Calculated properties

| crystal | symmetry | system | theory | remark | specific surface energy [J/m^2] |
|---|---|---|---|---|---|
| Ir2 Ru1 Zn9 | #194 | (10-10)-oriented surface | r²SCAN | - | 1.17 |
| Hf1 Mg1 O3 | #161 | (02-21)-oriented surface | r²SCAN | - | 1.99 |
| Al2 Fe2 Rh1 | #139 | (103)-oriented surface | r²SCAN | - | 2.12 |
| C1 Hg1 Ta2 | #194 | (0001)-oriented surface | r2SCAN+rVV10 | - | 2.06 |
| Cu3 Ta1 Te4 | #215 | (100)-oriented surface | r2SCAN+rVV10 | - | 0.55 |
| K1 O3 Ta1 | #221 | (211)-oriented surface | r²SCAN | may be polar | 2.43 |
| C7 Ta8 Zr3 | #12 | (40-1)-oriented surface | r²SCAN | - | 2.51 |
| Ga2 Ir2 Sn1 | #116 | (102)-oriented surface | r²SCAN | - | 1.33 |
| NaAlSe2 | I4/mcm | (110) surface, another cut | r²SCAN | may be polar | 0.95 |
| rock-salt MnN | - | (110)-oriented surface | r²SCAN | - | 1.43 |
| Cs1 Lu1 O2 | #166 | (10-17)-oriented surface | r2SCAN+rVV10 | - | 0.58 |
| Heusler Ru₂HfAl | - | (331)-oriented surface | r²SCAN | - | 2.54 |
| CaBi2Ta2O9 | Cmc21 | (511) surface | r²SCAN | - | 1.08 |
| Al2 B1 Ga1 O6 | #62 | (121)-oriented surface | r²SCAN | - | 1.65 |
| Ba1 La1 Mg1 N1 O5 W1 | #1 | (101)-oriented surface | r²SCAN | - | 1.28 |
| Er1 Lu1 Ni1 | #62 | (001)-oriented surface, nonmagnetic calculation | r²SCAN | - | 1.16 |
| Al6 Ni1 O12 Ti1 | #161 | (0001)-oriented surface | r²SCAN | may be polar | 1.84 |
| Sc2V2O7 | Fd-3m | (111) surface | r²SCAN | - | 0.93 |
| In1 Li1 S5 Zn3 | #1 | (1-30)-oriented surface | r2SCAN+rVV10 | - | 0.73 |
| As1 Hf7 O16 | #1 | (100)-oriented surface | r²SCAN | - | 1.14 |
| Al3 Ga5 O14 Pd1 | #8 | (10-1)-oriented surface | r²SCAN | may be polar | 1.47 |
| Ge3 Mo1 Zr4 | #140 | (211)-oriented surface | LDA | - | 2.15 |
| Ba3 Li1 O6 Sb1 | #167 | (11-20)-oriented surface | r²SCAN | - | 0.89 |
| N4 W1 Y2 | #62 | (112)-oriented surface | r²SCAN | - | 1.58 |
| HfW2O8 | P213 | (100) surface | r²SCAN | - | 0.64 |
| Na2Ca11Mg21Pt2O36 | Cm | (111) surface | r²SCAN | perhaps lowered by a distortion | 1.65 |
| Ba2AuI3 | P21/m | (001) surface | r2SCAN+rVV10 | - | 0.35 |
| MgCuAs | P4/nmm | (111) surface | r²SCAN | - | 0.64 |
| Al8 Cu6 La1 O24 Tl1 | #200 | (100)-oriented surface | r²SCAN | may be polar | 1.69 |
| Bi2 C1 Th2 | #166 | (0001)-oriented surface | r2SCAN+rVV10 | - | 0.23 |
| brannerite-type MgV₂O₆ | - | (001)-oriented surface | r2SCAN+rVV10 | - | 0.76 |
| LaAl3Te6 | I422 | (100) surface | r²SCAN | - | 0.22 |